Simulation summary

crystal & space group & system & method & remark & result \\
\hline
KAs4N3O6 & P6/mmm & - & rev-vdW-DF2 & - & median photon energy hν for optical transitions 6.796 eV \\
iridium silicide (Ir$_{3}$Si) & I4/mcm & +4.5% biaxial strain in (001), no Poisson relaxation & MS1 & - & calculated band gap 0.00 eV \\
Fe-Pt-Pd-Ni compound FePtPd$_{3}$Ni$_{3}$ & Pmm2 & - & GAM & - & average DOS within approximately ±0.2 eV of the Fermi level 1.216 states/eV per atom; spin polarization around the Fermi energy -72.16 %; highest spin magnetic moment among all atomic sites 3.258 μB \\
tin lead zinc selenide (Sn$_{4}$PbZnSe$_{6}$) & C2/m & - & r2SCAN & - & avg. NN distance at the Zn site (6 neighbors) 2.753 Å \\
H$_{4}$CuO$_{2}$F$_{2}$ & C2/m & - & HSE12s & - & Im(ñ) at 589 nm 0.000; Im(ñ) at 193 nm 0.000 \\
AuHfGeSi & P4/nmm & - & r2SCAN & - & ρ 11.43 g/cm³; mean distance to the closest neighbouring atom 2.722 Å; unit-cell edge length a 3.864 Å; c lattice constant 9.265 Å; avg. NN distance at the Au site (12 neighbors) 2.857 Å \\
Sc$_{2}$TeSe & P1 & - & HSE06 & - & calculated band gap 0.00 eV \\
rubidium lithium lead fluoride (RbLiPbF$_{6}$) & P312 & - & r2SCAN & doubtful & hole effective mass (harmonic mean over directions) 5.829 m₀ \\